{"compound": "rhombohedral MgTi₃O₆", "space_group": "R3̄, rhombohedral", "method": "r²SCAN+U", "formation energy per atom [eV per atom]": -3.12}